amorphous InGaZnO4 (cooled at 3 K/ps), O atom (bonded to 1 In and 2 Zn; 3.59 Å from the defect) at an O vacancy holding one H (charge +1; as H on metal; the missing O was bonded to 1 In, 1 Ga and 2 Zn; nearest metals Zn at 1.8 Å, In at 2.2 Å, Zn at 2.3 Å, Zn at 3.0 Å and Ga at 3.1 Å) | HSE06 on r²SCAN geometries (remark: such values missed their lab check; a learned potential made the glass) | NQCC C_Q for ¹⁷O: 3.51 MHz